DFT results

| crystal | space group | system | theory | remark | E_f [eV] |
|---|---|---|---|---|---|
| Mg2La3Al7 | R-3m | neutral Mg vacancy, 48-atom cell, from the pure elements | PBEsol | - | 0.8 |
| tetragonal Y₂Ge₂Bi | P4/mbm, No. 127 | neutral Y-site vacancy (V_Y), 30-atom cell, from the pure elements | PET-OMat-S (machine-learned potential) | - | 2.6 |
| monoclinic MgZnSe₂ | Cm, No. 8 | neutral Se-site vacancy (V_Se) (next to 4 Zn), under +0.8% of biaxial strain in the (10-10) plane ({211} on the underlying cubic axes), 32-atom cell, from the pure elements | LDA | doubtful: it includes the strain energy of another functional's geometry | 3.8 |
| Ca5Pd2Ge | Fmmm | neutral Ca vacancy (site 1 of 3), 32-atom cell, from the pure elements | PET-OMat-S (machine-learned potential) | doubtful: a label or description may not fit the structure that was computed | 1.1 |
| tetragonal Ti₂Ir | I4/mmm, No. 139 | neutral Ir antisite on the Ti site (Ir_Ti), 27-atom cell, Ir-rich | r2SCAN | - | -0.8 |
| trigonal Au₇In₆Sb₂ | P3̄m1, No. 164 | neutral Au-site vacancy (V_Au) (site 2 of 4), 45-atom cell, from the pure elements | MACE-MPA-0 (machine-learned potential) | - | 0.3 |
| KNiAu3C6N6 | P312 | neutral C vacancy, 34-atom cell, from the pure elements | r2SCAN | - | 3.1 |
| tetragonal Ba₂CuGa₇ | P4mm, No. 99 | neutral Ba self-interstitial (Baᵢ), 30-atom cell, from the pure elements | PBEsol | doubtful | 3.8 |
| MgTiPtPd | F-43m | neutral Pt-on-Mg antisite, 32-atom cell, from the pure elements | r2SCAN | - | 0.3 |
| SnGeTe2 | C2 | neutral Sn vacancy (site 3 of 3), 36-atom cell, from the pure elements | PET-OMat-S (machine-learned potential) | - | 0.6 |
| monoclinic CdSn₅Se₆ | C2/m, No. 12 | neutral Se-site vacancy (V_Se) (site 1 of 2), 36-atom cell, from the pure elements | MACE-MPA-0 (machine-learned potential) | - | 1.5 |
| Zr3TiSb2As2 | P3m1 | neutral Sb-on-Ti antisite, 32-atom cell, from the pure elements | r²SCAN+SOC | doubtful: it includes the strain energy of another functional's geometry | 3.8 |
| TiRhPdGa | I-4m2 | neutral Ga vacancy, 32-atom cell, from the pure elements | MS-B86bl | doubtful: it includes the strain energy of another functional's geometry | 2.4 |
| PbCdSn2Se4 | Pm | neutral Sn interstitial, 32-atom cell, from the pure elements | LDA | doubtful: it includes the strain energy of another functional's geometry | 0.9 |
| orthorhombic La₂PdSi₃ | Fmmm, No. 69 | neutral La-site vacancy (V_La) (next to 4 Pd and 8 Si), 24-atom cell, from the pure elements | r2SCAN | - | 4.2 |
| monoclinic TaPt₂SSe₅ | Cm, No. 8 | neutral Pt-site vacancy (V_Pt) (next to 1 S and 5 Se), 36-atom cell, from the pure elements | r²SCAN+rVV10 | doubtful: a reported test of magnetic order or of stability may not show what is said of it | 1.2 |
| rhombohedral ruthenium | R3̄m, No. 166 | neutral Ru vacancy (V_Ru) (site 2 of 2), 36-atom cell, from the pure elements | PBEsol | - | 2.9 |
| triclinic Na₂B₂Se₇ | P1̄, No. 2 | neutral Se-site vacancy (V_Se) (site 2 of 4), 44-atom cell, from the pure elements | r2SCAN | - | 0.9 |
| cubic PtSbAs | P2₁3, No. 198 | neutral Sb antisite on the As site (Sb_As), 48-atom cell, from the pure elements | r²SCAN+SOC | doubtful: it includes the strain energy of another functional's geometry | 0.3 |
| triclinic Hf₃Ta₃NbC₇ | P1, No. 1 | neutral Ta-site vacancy (V_Ta) (site 3 of 3), 28-atom cell, from the pure elements | MACE-MPA-0 (machine-learned potential) | - | 5.8 |
| rhombohedral ScVCr₂O₆ | R3, No. 146 | neutral Sc antisite on the Cr site (Sc_Cr) (site 2 of 2), 40-atom cell, from the pure elements | r2SCAN | - | -3.4 |
| monoclinic TiGe₃O₈ | P2/m, No. 10 | neutral Ge-site vacancy (V_Ge) (site 1 of 2), 48-atom cell, from the pure elements | PBEsol | - | 11.3 |
| FeRh2S4 | I41/amd | neutral C interstitial, 28-atom cell, from the pure elements | PBEsol | - | 2.4 |
| trigonal Ca₆RhPt | P3̄1c, No. 163 | neutral Pt antisite on the Rh site (Pt_Rh), 32-atom cell, from the pure elements | vdW-DF-cx | doubtful: it includes the strain energy of another functional's geometry | -1.0 |